Computed values

- Cu$_3$HgZn$_2$GaGeTe$_8$ in P$\bar{4}$: DFT-HSE06 average volume per atom 28.6 Å³/atom
- alpha-Rh$_2$As: r2SCAN, harmonic r2SCAN frequency of the lowest optical mode at Γ (negative values denote imaginary frequencies) 220 1/cm, highest Γ-point phonon frequency without LO-TO splitting (r2SCAN) 243 1/cm, lowest wavenumber of the cell-doubling phonons calculated with r2SCAN (negative if imaginary) 115 1/cm, r2SCAN imaginary soft-mode frequency (most negative value, 0 if none) 0 1/cm, highest phonon frequency calculated with r2SCAN 268 1/cm, average phonon frequency (r2SCAN) 183 1/cm
- NaGa3SnP4 in P3m1: DFT-HSE06 net magnetization 0.00 μB/atom
- Zn$_8$Si$_{18}$O$_{41}$(BO$_3$)$_2$ in P1: r2SCAN, of the electrons alone, at long wavelengths birefringence 0.029, index of refraction 1.571
- Mg$_2$GeS$_3$ in P$\bar{3}$m1: HSE06+D3 calculated E$_{gap}$ 1.24 eV
- V$_2$MoO$_8$ in Pmn2$_1$, spin polarization neglected: r2SCAN+U heat of formation -2.13 eV per atom
- ReOs$_2$GaGe$_4$ in P$\bar{4}$n2: DFT-r2SCAN net magnetization 0.00 μB/atom
- In$_2$MoS$_2$ in P6$_3$/mmc: rVV10 net magnetization 0.00 μB/atom
- BiRe$_4$S$_8$Br$_2$ in P$\bar{1}$: vdW-DF-cx net magnetization 0.00 μB/atom
- NaMgBi in P4/nmm: r2SCAN+rVV10 B$_0$ 27 GPa
- RbAgMgTe$_2$ in Pnma, temperature: 300: Boltzmann equation in PET-MAD, on a structure that the potential relaxed and DFT didn't average phonon broadening relative to mode frequency at 300 K from the BTE with a machine-learning force field 9.49 %
- Na$_3$LiBe$_2$F$_8$ in C2/c: DFT-PBEsol density 2.64 g/cm³